DFT results

r2SCAN+D3(BJ)-ATM predicts that LiKS(11-20) surface (P63/mmc) (10.4 Å film) has a theoretical band gap of 2.93 eV.
WC predicts that Sn4CoFe3 (Im-3m) (remark: not the ground state) has a net moment of 0.22 μB per atom.
r²SCAN gives Hg2Cd4Se3Te3 (Pm) a lattice constant a of 7.772 Å, a lattice constant b of 4.500 Å and a lattice constant c of 11.00 Å.
r²SCAN predicts that NiCu2V18P3 (P3) has a density of states within about 0.4 eV of the Fermi level of 1.052 states/eV per atom and an energy of mixing from V6NiP and V6CuP in the P3 structure of 0.645 meV/atom.
r²SCAN predicts that RuSc6P2 (P31m) has a density of states within about 0.4 eV of the Fermi level of 0.965 states/eV per atom.
r²SCAN predicts that a nickel substitutional on lithium in a sheet of LiH2N (8.33% Ni) (remark: doubtful) has an ionization potential of 3.90 eV.
optPBE-vdW predicts that Ti substituting for In in wurtzite InP (P63mc) (1 in 24) (remark: doubtful: the moment doesn't fit the electron count, so bands are partly filled on this k-mesh) has a net spin moment of the cell of 0.750 μB and a largest spin moment on one atom of 0.563 μB.
HSE gives an yttrium substitutional on scandium (5-fold site) in AlSc3O6 (C2/m) (1 in 12) a substitution energy of -0.38 eV.
r²SCAN predicts that the (11-20) surface of BeZn2Se2Te (P3m1) (4.0 Å film) has an ionization potential of 6.04 eV.
LAK gives a neutral helium interstitial defect in LuBa2SbO6 (Fm-3m) (40-atom cell, from the pure elements) (remark: doubtful: it includes the strain energy of another functional's geometry) a defect formation energy of 1.68 eV.
GGA-PBEsol gives Sn substituting for Bi in a sheet of BiSb3S3Te3 (1 in 4) a work function of 4.99 eV.
GGA-PBEsol predicts that a neutral Pt vacancy (site 1 of 4) in Hf2Pt9Sb (P4/mmm) (24-atom cell) has a density of states within about 0.4 eV of the Fermi level of 0.391 states/eV per atom.